DFT results

r2SCAN+rVV10 gives Cs$_2$NbSCl$_5$ (space group I4mm, tetragonal) a gap slope with pressure of -60.8 meV/GPa, a calculated gap slope with log volume of 0.97 eV, a calculated least direct gap slope with log volume of 0.93 eV and a hydrostatic bulk modulus of 16.0 GPa. r2SCAN+rVV10 gives KZnInCl$_4$ (space group P2$_1$/m, monoclinic) a gap slope with pressure of -84.1 meV/GPa, a calculated gap slope with log volume of 1.36 eV, a calculated least direct gap slope with log volume of 1.78 eV and a hydrostatic bulk modulus of 16.2 GPa. DFT-r2SCAN gives La$_5$Ir$_2$O$_{12}$ (space group C2/m, monoclinic) a gap slope with pressure of -1.3 meV/GPa, a calculated gap slope with log volume of 0.18 eV, a calculated least direct gap slope with log volume of 0.18 eV, a log moment slope with log volume of -0.01 and a hydrostatic bulk modulus of 139 GPa. DFT-r2SCAN predicts that Ba$_5$Ho$_8$Zn$_4$O$_{21}$ (space group I4/m, tetragonal) (remark: 4f levels left out) has a gap slope with pressure of 0.4 meV/GPa, a calculated gap slope with log volume of -0.06 eV, a calculated least direct gap slope with log volume of -0.20 eV and a hydrostatic bulk modulus of 135 GPa. r2SCAN+rVV10 predicts that C$_8$H$_{17}$NO$_2$ (space group P2$_1$, monoclinic) has a gap slope with pressure of 49.3 meV/GPa, a calculated gap slope with log volume of -0.78 eV, a calculated least direct gap slope with log volume of -0.80 eV and a hydrostatic bulk modulus of 15.8 GPa. r2SCAN+rVV10 gives Na$_5$AgAs$_2$ (space group P6$_3$/mmc, hexagonal) a gap slope with pressure of 94.3 meV/GPa, a calculated gap slope with log volume of -2.62 eV, a calculated least direct gap slope with log volume of -2.62 eV and a hydrostatic bulk modulus of 27.8 GPa. r2SCAN+U predicts that Co2GeF8 (space group P-1) has a gap slope with pressure of -8.0 meV/GPa, a calculated gap slope with log volume of 0.60 eV, a calculated least direct gap slope with log volume of 0.57 eV, a log moment slope with log volume of 0.02 and a hydrostatic bulk modulus of 74.8 GPa. r2SCAN+rVV10 predicts that C$_6$H$_{15}$N$_3$OP$_2$ (space group P-3, trigonal) has a gap slope with pressure of -2.6 meV/GPa, a calculated gap slope with log volume of 0.03 eV, a calculated least direct gap slope with log volume of 0.07 eV and a hydrostatic bulk modulus of 12.3 GPa. r2SCAN+U predicts that YbCrO3 (space group Pnma) has a gap slope with pressure of -0.1 meV/GPa, a calculated gap slope with log volume of 0.02 eV, a calculated least direct gap slope with log volume of 0.01 eV, a log moment slope with log volume of 0.25 and a hydrostatic bulk modulus of 209 GPa. r2SCAN+rVV10 predicts that Cd$_4$GeSe$_6$ (space group Cc, monoclinic) has a gap slope with pressure of 4.5 meV/GPa, a calculated gap slope with log volume of -0.17 eV, a calculated least direct gap slope with log volume of -0.17 eV and a hydrostatic bulk modulus of 37.8 GPa. r2SCAN+U predicts that SrVMoO6 (space group P1) has a gap slope with pressure of -14.3 meV/GPa, a calculated gap slope with log volume of 1.26 eV, a calculated least direct gap slope with log volume of 1.47 eV, a log moment slope with log volume of 0.20 and a hydrostatic bulk modulus of 88.2 GPa. r2SCAN+rVV10 gives SrCd2Sb2 (space group P-3m1) a gap slope with pressure of 46.2 meV/GPa, a calculated gap slope with log volume of -2.05 eV, a calculated least direct gap slope with log volume of -2.32 eV and a hydrostatic bulk modulus of 44.3 GPa.